Task: estimate the PBEsol result for Ga4AlP3As2 (R3m) (+1.5% biaxial strain in the (10-10) plane).
Answer: volume 21.6 Å³ per atom

Q: What does PBEsol give for Ti$_{2}$Ge (P4/nmm, #129)?
A: The volume is 15.8 Å³ per atom.

Q: What does SevenNet-l3i5 (machine-learned potential) give for Rb$_{5}$LiSOTe (P4mm, #99)?
A: The volume is 40.4 Å³ per atom.

Task: estimate the r²SCAN result for Au2Al2Se3Te (C2) (at 6 GPa).
Answer: volume 22.4 Å³ per atom

Task: estimate the OFR2 result for β1-Cu3Al (Fm-3m).
Answer: volume 12.0 Å³ per atom

Task: estimate the HSE06 result for Sr$_{3}$CaS$_{2}$O$_{2}$ (P4/mmm, #123).
Answer: volume 22.1 Å³ per atom

Q: What does OFR2 give for TaWAu$_{8}$ (Cmmm, #65)?
A: The volume is 16.9 Å³ per atom.

Q: What does HISS give for Ti$_{6}$PdPt (Pm$\bar{3}$, #200) (biaxially strained by +2.25% in the (110) plane)?
A: The volume is 16.0 Å³ per atom.